First-principles data

ScNiCu in I4mm by PET-OMat-S (machine-learned potential) => Voigt–Reuss–Hill shear modulus 36.47 GPa, Hill Young's modulus EH 98.62 GPa, elastic modulus C11 129.5 GPa, elastic modulus C12 107.0 GPa, elastic modulus C13 90.47 GPa, elastic modulus C33 167.4 GPa
SrPb2Te3 in Immm, no. 71 by r2SCAN => Voigt–Reuss–Hill shear modulus 22.57 GPa, Hill Young's modulus EH 56.88 GPa, νH 0.260, aggregate compressional wave velocity VP 3.198 km/s, shear sound speed (polycrystalline) 1.822 km/s, elastic-constant Debye temperature TD 182.6 K
YCoAl5 in P4/mmm by PET-OMat-S (machine-learned potential) => Voigt–Reuss–Hill shear modulus 72.21 GPa, Hill Young's modulus EH 171.5 GPa, elastic modulus C11 189.7 GPa, elastic modulus C12 29.61 GPa, elastic modulus C13 43.51 GPa, elastic modulus C33 213.0 GPa
SrCa2NSb in P4/mmm, no. 123 by PET-OMat-S (machine-learned potential) => Voigt–Reuss–Hill shear modulus 44.07 GPa, Hill Young's modulus EH 103.2 GPa, elastic modulus C11 112.2 GPa, elastic modulus C12 29.99 GPa, elastic modulus C13 20.15 GPa, elastic modulus C33 107.2 GPa
FeCo6NiPd in Cm by EAM (force field) => Voigt–Reuss–Hill shear modulus 54.26 GPa, Hill Young's modulus EH 146.7 GPa, largest normal-mode wavenumber at the simulation cell's Brillouin-zone center 289.7 cm-1, mixing enthalpy with respect to C2/m FeCo6Pd2 and C2/m FeCo6Ni2 3.902 meV per atom, νH 0.352, aggregate compressional wave velocity VP 5.115 km/s
Ti5Cu3 in Im-3m, no. 229 by MACE-MPA-0 (machine-learned potential) => Voigt–Reuss–Hill shear modulus 41.33 GPa, Hill Young's modulus EH 110.5 GPa, elastic modulus C11 142.5 GPa, elastic modulus C12 97.65 GPa, elastic modulus C44 62.17 GPa, largest normal-mode wavenumber at the simulation cell's Brillouin-zone center 234.5 cm-1
Pb2HgO2Cl2 in C2/m, no. 12 by r2SCAN => Voigt–Reuss–Hill shear modulus 13.70 GPa, Hill Young's modulus EH 35.88 GPa, νH 0.309, aggregate compressional wave velocity VP 2.548 km/s, shear sound speed (polycrystalline) 1.339 km/s, elastic-constant Debye temperature TD 158.4 K
t-zirconia by PBEsol (remark: doubtful: two programs disagree under PBEsol) => Voigt–Reuss–Hill shear modulus 76.92 GPa, Hill Young's modulus EH 203.4 GPa, νH 0.322, aggregate compressional wave velocity VP 6.907 km/s, shear sound speed (polycrystalline) 3.538 km/s, elastic-constant Debye temperature TD 529.0 K [experiment: Young's modulus = 210 GPa (tetragonal, ceramic, approximate value, Y2O3-stabilised), Poisson's ratio = 0.31 (298 K, partially stabilised with 3 mol% Y2O3); ZrO2 (baddeleyite, P21/c): shear modulus = 97 GPa; ZrO2 (phase not stated): longitudinal speed of sound = 7020 m/s, or 7.02 km/s (ceramic, sample density 5.70 g/cm3), transverse speed of sound = 3660 m/s (ceramic, sample density 5.70 g/cm3)]